First-principles data

| Crystal | Symmetry | System | Method | Volume strain ε_V [%] |
|---|---|---|---|---|
| AsAuSr | P-6m2, No. 187 | at 1.5 GPa | r2SCAN | -2.400 |
| CdO₄Sn₃ | I4mm, No. 107 | at 6 GPa | HSE06+D3 | -10.04 |
| N₄Zr₅ | R-3m, No. 166 | at 5 GPa | r2SCAN | -2.207 |
| Pt5SnSb | P4/mmm | at 12 GPa | r2SCAN | -5.160 |
| CO2 | P42/mnm | at 4 GPa | HSE06+D3 | -21.79 |
| BaAl2SnO6 | P4/mmm | at 8 GPa | r2SCAN | -3.878 |
| Ba₄O₉Ta₂ | P6₃/m, No. 176 | at 12 GPa | r2SCAN | -10.60 |
| CClN | I4mm, No. 107 | at 1.5 GPa | HSE06+D3 | -15.87 |
| Nb3ZnIn2 | P4/mmm | at 12 GPa | r2SCAN | -6.903 |
| BiGe₃ScTe₆ | R3m, No. 160 | at 6 GPa | r2SCAN+rVV10 | -12.00 |
| V4Mo3Ru2 | P-3m1 | at 4 GPa | r2SCAN | -1.488 |
| Cd₂S₂SeZn | P3m1, No. 156 | at 4.5 GPa | PBEsol | -6.174 |